Computed values

r2SCAN run on Ru at the Σ5 (001) twist grain boundary in fcc Cu, 1.56 solute atoms per nm² (remark: this method missed its lab check) finished: segregation energy from its most stable site in bulk Cu (negative if bound) (most stable site) = -0.09 eV